crystal  space group  theory  remark  result
GaTiI4  #12  r²SCAN+U+rVV10  -  conduction-band effective mass 4.10 mₑ
Li3UO4  #139  r²SCAN+U  -  total magnetic moment per atom 0.0 μB/atom
Zr3IrPtAuZn3  #174  DFT (r2SCAN)  -  4d orbital population per Zr atom (occupied states) 3.2; centroid of the occupied Zr 4d PDOS (EF = 0) -2.50 eV; 5d orbital population per Ir atom (occupied states) 8.0; centroid of the occupied Ir 5d PDOS (EF = 0) -3.20 eV; 5d orbital population per Pt atom (occupied states) 9.0; centroid of the occupied Pt 5d PDOS (EF = 0) -3.91 eV
NbWB2  #38  DFT (r2SCAN)  -  Fermi-level DOS including spin-orbit effects 0.36 per eV per atom; E_coh (SOC) 7.21 eV atom⁻¹
Cs2Ce2PaSe6  #12  r²SCAN+rVV10  -  5p orbital population per Cs atom (occupied states) 6.0; Cs 5p-band center vs. VBM (occupied states) -9.51 eV; 5d orbital population per Ce atom (occupied states) 1.7; 4f orbital population per Ce atom (occupied states) 1.2; Ce 4f-band center vs. VBM (occupied states) -0.46 eV; 6d orbital population per Pa atom (occupied states) 2.4
Ba7La  Fm-3m  DFT (r2SCAN)  -  mean atomic volume 62 Å³ per atom
Mg14FeSb  P-6m2  DFT (r2SCAN)  -  density of states at the Fermi level 0.41 per eV per atom
K2PaTe3  C2/m  r²SCAN+rVV10 shifted to the HSE06 gap  -  theoretical excess of the optical onset over the energy gap 0.43 eV; lowest photon energy with direct absorption coefficient α_dir ≥ 10 μm⁻¹ 3.90 eV; α_direct at λ = 589 nm 0.00 per μm; limiting efficiency of a 0.5-micrometre-thick solar cell based on the direct absorption spectrum 4.3 %
Sr2MnCrCmO7  #107  r²SCAN+U  -  mean atomic volume 12 Å³ per atom
Pb2OsF8  #2  hybrid DFT (HSE06)  -  theoretical energy band gap 2.4 eV
La2Br5  #11  r²SCAN+rVV10  -  total magnetic moment per atom 0.0 μB/atom
HfCu2As2  #164  DFT (r2SCAN)  metallic, and in good metals electrons carry most of the heat  K/μ 2.54; longitudinal acoustic velocity 4.54 km/s; shear wave velocity 2.31 km/s; average elastic wave velocity vm 2.59 km/s; Debye temperature TD 300 K; κph,min 0.77 W/mK
Li4PdPuO6  #5  r²SCAN+U  -  4d orbital population per Pd atom (occupied states) 8.0; Pd 4d-band center vs. VBM (occupied states) -4.51 eV; 6d orbital population per Pu atom (occupied states) 1.5; Pu 6d-band center vs. VBM (occupied states) -4.22 eV; 5f orbital population per Pu atom (occupied states) 4.9; Pu 5f-band center vs. VBM (occupied states) -1.04 eV
RbAgTc2O8  C2/m  DFT (r2SCAN)  -  conduction-band effective mass 4.10 mₑ
rock-salt mercury polonide  -  r²SCAN+rVV10  metallic, and in good metals electrons carry most of the heat  K/μ 3.23; longitudinal acoustic velocity 2.59 km/s; shear wave velocity 1.21 km/s; average elastic wave velocity vm 1.36 km/s; Debye temperature TD 131 K; κph,min 0.29 W/mK
CePdGa6  #123  DFT (r2SCAN)  -  distance between nearest gallium atoms 2.39 angstrom; minimum palladium–gallium bond distance d_min 2.57 angstrom; minimum cerium–gallium bond distance d_min 3.31 angstrom